Simulation summary

We ran r²SCAN on the O interstitial (O_i) in vanadium carbide (VC) [#225] (most stable site, O takes a site of C and pushes that atom out, O next to 6 V and 1 C, host C displaced off the lattice sites, O taken from H2O with release of H2) (remark: not checked against measurements; run without spin, though r2SCAN would give the crystal moments) and found that its energy of solution ΔE_sol (ZPE not included) is 2.72 eV and its ZPE-corrected solution energy is 2.48 eV. We ran RPBE on r²SCAN geometries on a Pd-for-C substitution (Pd_C) in tungsten carbide (W2C) [#162] (the lowest of the inequivalent sites, rich limits set by the pure elements or spontaneous vacancies, ignoring other compounds) (remark: not checked against measurements) and found that its heat of solution of bulk palladium at the W-rich limit is 4.78 eV and its heat of solution of bulk palladium at the C-rich limit is 4.88 eV. We ran optB86b-vdW on r²SCAN geometries on a W-for-Si substitution (W_Si) in nickel silicide (Ni2Si) [#62] (rich limits set by the pure elements or spontaneous vacancies, ignoring other compounds) (remark: not checked against measurements) and found that its heat of solution of bulk tungsten at the Ni-rich limit is 1.16 eV and its heat of solution of bulk tungsten at the Si-rich limit is 2.77 eV. We ran r²SCAN on a Ge-for-Mo substitution (Ge_Mo) in molybdenum carbide (MoC) [#187] (rich limits set by the pure elements or spontaneous vacancies, ignoring other compounds) (remark: not checked against measurements) and found that its heat of solution of bulk germanium at the Mo-rich limit is 5.27 eV and its heat of solution of bulk germanium at the C-rich limit is 4.84 eV. We ran r²SCAN on Bi on Si's site in NbSi2 [P6222] (rich limits set by the pure elements or spontaneous vacancies, ignoring other compounds) (remark: not checked against measurements) and found that its heat of solution of bulk bismuth at the Nb-rich limit is 2.18 eV and its heat of solution of bulk bismuth at the Si-rich limit is 2.98 eV. We ran RPBE on rescaled r²SCAN geometries on interstitial H in HfB2 [P6/mmm] (most stable site, H next to 1 B, H taken from H2 gas) (remark: not checked against measurements) and found that its energy of solution ΔE_sol (ZPE not included) is 1.81 eV and its ZPE-corrected solution energy (ZPE from r2SCAN) is 1.94 eV. We ran PBEsol on r²SCAN geometries on an Os-for-Si substitution (Os_Si) in titanium silicide (TiSi2) [#70] (rich limits set by the pure elements or spontaneous vacancies, ignoring other compounds) (remark: not checked against measurements) and found that its heat of solution of bulk osmium at the Ti-rich limit is 0.80 eV and its heat of solution of bulk osmium at the Si-rich limit is 1.81 eV. We ran optB86b-vdW on r²SCAN geometries on a Mn-for-Mo substitution (Mn_Mo) in Mo3Al intermetallic [#223] (rich limits set by the pure elements or spontaneous vacancies, ignoring other compounds) (remark: not checked against measurements) and found that its heat of solution of bulk manganese at the Mo-rich limit is 0.58 eV and its heat of solution of bulk manganese at the Al-rich limit is 0.28 eV. When interstitial Be in amorphous ZrB2 (relaxed from the largest voids, mean over sites) is calculated with RPBE on r²SCAN geometries (remark: not checked against measurements; a learned potential made the glass), the dissolution energy relative to bulk Be is -0.32 eV. We ran r²SCAN on an Y-for-Ni substitution (Y_Ni) in nickel silicide (NiSi2) [#225] (rich limits set by the pure elements or spontaneous vacancies, ignoring other compounds) (remark: not checked against measurements) and found that its heat of solution of bulk yttrium at the Ni-rich limit is 4.32 eV and its heat of solution of bulk yttrium at the Si-rich limit is 3.98 eV. When an Ag-for-Ru substitution (Ag_Ru) in Ru2Al3 intermetallic [#139] is calculated with r²SCAN (remark: not checked against measurements), the Ag impurity formation energy, referenced to bulk Ag and bulk Ru is 1.60 eV. When interstitial Hf in amorphous Ti35Al15N50 (relaxed from the largest voids, mean over sites) is calculated with PBEsol on r²SCAN geometries (remark: not checked against measurements; a learned potential made the glass; an estimate, as the glass settled further at some sites), the dissolution energy relative to bulk Hf is -1.58 eV.